crystal; space group; system; theory; remark; ionization potential [eV]; expt.
NaAuSe2; P21/c; (010) surface, 8.4 Å film; DFT-r2SCAN; -; 4.9; -
monoclinic TlInF3(010) surface; No. 12; 6.5 Å film; DFT (LDA); -; 5.4; -
SnWMoS6; -; neutral S vacancy (next to 1 Sn and 2 W) in a sheet, 27-atom cell; DFT-HSE06; -; 5.8; -
Bi2Se2Te; -; S on the Se site (3-fold site) in a sheet, 12.5% S; sX-LDA; doubtful; 6.0; -
monoclinic YAgS2(100) surface; No. 5; 6.6 Å film; DFT-PBEsol; -; 5.8; -
monoclinic ordered PbS0.75Se0.25(010) surface; No. 11; 10.5 Å film; DFT-HSE06; -; 4.9; -
TaMoReS6; -; neutral S-site vacancy (next to 1 Re and 2 Ta) in a sheet, 27-atom cell; r2SCAN+rVV10; -; 5.8; -
MgCd4Se2Te3; Cm; (010) surface, 8.9 Å film; DFT-r2SCAN; -; 5.8; -
orthorhombic KLiO(001) surface; No. 64; 12.8 Å film; HLE16; -; 4.7; -
KAgSe; P4/nmm; (100) surface, 4.4 Å film; HSEsol; -; 3.1; -
SrBeSbH; P3m1; (11-20) surface, 4.2 Å film; r2SCAN+D3(BJ)-ATM; -; 4.4; -
triclinic BiSb2GaTe6; No. 1; freestanding sheet, 1 layer; DFT-HSE06; doubtful: this k-mesh is coarse for a metal; 5.5; -
orthorhombic CdSe(100) surface; No. 59; 10.8 Å film; DFT-r2SCAN; -; 6.1; CdSe (phase not stated): ionisation energy 6.62 eV (photothreshold)
rhombohedral KBrF6(11-20) surface; No. 166; 3.8 Å film; HISS+SOC; -; 9.4; -
tetragonal LaAuO(101) surface; No. 129; 3.5 Å film; AM05; -; 3.5; -
Mg2ZnS2Se; Cmc21; (100) surface, 11.9 Å film; HISS; -; 7.0; -
monoclinic InGa2Te3; No. 8; freestanding sheet, 1 layer; HSE06+D3(BJ); -; 5.4; -
orthorhombic ordered K0.2Na0.8I(100) surface; No. 71; 9.2 Å film; HSE12; -; 6.5; -
hexagonal NaGeP(11-20) surface; No. 186; 7.2 Å film; DFT-r2SCAN; -; 3.7; -
InAlS3; Cmc21; sheet, 2 layers; r2SCAN+rVV10; -; 7.2; -
cubic HfS2(001) surface; No. 227; 12.8 Å film; DFT-HSE06; -; 6.5; -
orthorhombic HgS(100) surface; No. 31; 9.6 Å film; DFT-r2SCAN; -; 5.6; HgS (phase not stated): ionisation energy 5.9 eV (photoelectric threshold)
LuInI6; C2; sheet, 1 layer; rev-vdW-DF2; -; 6.5; -
tetragonal ordered RbCl0.8I0.2(100) surface; No. 139; 9.6 Å film; DFT-PBEsol; -; 4.8; -
orthorhombic CsC(010) surface; No. 62; 7.4 Å film; DFT-PBEsol; doubtful: the cells may differ in a second way, such as a distortion that only some of them made, so their differences needn't come from the stated change; 2.8; -
SrInAlTe4; P4/nbm; (100) surface, 4.1 Å film; DFT-PBEsol; -; 5.5; -
monoclinic Cd4HgS4Se(010) surface; No. 8; 8.3 Å film; DFT-PBEsol; -; 5.8; -
monoclinic ScClI2; No. 12; freestanding sheet, 1 layer; rVV10; -; 6.5; -
monoclinic Ga2AlNAs2(010) surface; No. 8; 7.5 Å film; r2SCAN+SOC; -; 5.4; -
orthorhombic Rb2NiAs2(100) surface; No. 63; 6.8 Å film; DFT-r2SCAN; -; 1.4; -
monoclinic ZrPtSSe3; No. 6; freestanding sheet, 3 layers; MS1; doubtful; 5.1; -
orthorhombic GaAlS3(010) surface; No. 62; 3.6 Å film; HISS; -; 7.7; -